| Formula | Symmetry | Case | Theory | Remark | Isotropic HFCC for ¹³C [MHz] | Dipolar part of the ¹³C hyperfine interaction, (A∥ − A_iso)/2 [MHz] |
|---|---|---|---|---|---|---|
| 4H-SiC | P63mc | Al on Si's site next to interstitial O, 4H polytype, charge 0, spin 1/2, on the quasi-cubic site of Si, about Cs symmetry, nucleus: C with 1 O at 1.37 Å, 2 Si at 1.82 Å and 1 Al at 2.36 Å, with the most spin | r2SCAN on HSE06 geometries | in a test radical the isotropic part was over 25% off the all-electron value | 129 | 68.7 |